otherwise hydrogen-covered (11-20) face of 4H-SiC, reaction SiCl2(g) + CH3* → CH2(SiHCl2)* (insertion in a surface bond) at a surface Si atom, an adjacent carbon terminated by hydrogen, lateral cell area 1.07 nm² by HSE06-D3(BJ)//r²SCAN+rVV10 with a CCSD(T) cluster correction (remark: not checked against measurements) → adsorption energy before reaction (negative if bound) -0.66 eV, reaction energy (from the separated reactants to the product) -1.92 eV
amorphous In-Ga oxide (In:Ga = 1:2), 11 O atoms (those within 4 Å of the defect) at interstitial H (charge -1; as H on metal; nearest metals Ga at 1.8 Å, In at 2.1 Å, In at 2.4 Å, In at 3.3 Å and Ga at 3.5 Å) by r²SCAN (remark: not checked against measurements; a learned potential made the glass; usually not the lowest form at this charge; includes a lasting rearrangement of the glass; without the cell's charged background, about 0.2 eV higher per unit of positive charge) → mean initial-state O 1s binding-energy shift (relative to the same atoms without the defect) -0.16 eV
single cobalt adatom on Ta(110) whose surface layer is a quarter Cu by r²SCAN+rVV10 (remark: the adatom is metastable, as it's lower once it enters or rearranges the surface; functionals disagree on its spin; the added element's arrangement is assumed) → energy change on exchange with a surface atom -0.561 eV
Ga2O3 in the amorphous state, Ga atom (bonded to 4 O; 3.99 Å from the defect) at an O vacancy holding one H (charge +1; as H on metal; the missing O was bonded to 3 Ga; nearest metals Ga at 1.9 Å, Ga at 2.2 Å, Ga at 2.2 Å, Ga at 3.2 Å and Ga at 3.4 Å) by HSE06 on r²SCAN geometries (remark: such values missed their lab check; a learned potential made the glass) → quadrupole coupling C_Q of ⁷¹Ga 13.6 MHz
gaseous ZrF2(OH), name: difluoro(hydroxo)zirconium by binary-encounter-Bethe (BEB) theory on G0W0 levels//ωB97X-D3(BJ) (remark: not checked against measurements) → electron-impact ionization rate coefficient (Maxwellian electrons, kT = 2 eV) 4e-16 m³/s, electron-impact ionization rate coefficient (Maxwellian electrons, kT = 3 eV) 2.2e-15 m³/s, electron-impact ionization rate coefficient (Maxwellian electrons, kT = 5 eV) 1.2e-14 m³/s, electron-impact ionization rate coefficient (Maxwellian electrons, kT = 10 eV) 5.7e-14 m³/s
RhSi (rhodium silicide) (space group Pnma, No. 62), vacancy-mediated Sc diffusion, at a Rh lattice site with a paired Rh vacancy, cell axes ordered b < a < c, rich limits bounded by the pure elements or by spontaneously forming vacancies, no competing compounds included by RPBE on r²SCAN geometries (remark: the same calculation in r2SCAN missed its lab check; an upper bound; diffusion in real samples may be far faster) → activation energy of diffusion with equilibrium vacancies (Rh-rich) 5.09 eV, activation energy of diffusion with equilibrium vacancies (Si-rich) 3.51 eV
dissociation step *Ru(C2H4)Cl(CO)3 → *RuCl(CO)3 + *C2H4 on the (110) facet of RuAl terminated by both Al and Ru by RPBE//rev-vdW-DF2 (remark: this method puts whole depositions too far uphill; a ligand is bound by another atom than usual) → reaction energy (each species adsorbed separately) -0.20 eV
bare rutile GeO2(110), etch step *OH + *OH → *O + H2O(g) (H2O forming from OH and a neighbouring OH; once the site has reacted with 2 HCl), 1.07 nm² cell by r²SCAN+rVV10 (remark: sensitive to the slab's thickness; charges from the smooth valence density) → Bader charge of the reacting H atom at the transition state 0.64 e